{"compound": "Th at the Σ7 (321)[-111] symmetric tilt grain boundary in fcc Ir", "system": "substituting for Ir 0.5 Å from the boundary plane, one solute atom per 0.83 nm²", "method": "r2SCAN meta-GGA", "remark": "this method missed its lab check", "segregation energy relative to a substitutional site in bulk Ir (negative = favorable segregation) [eV]": -1.14}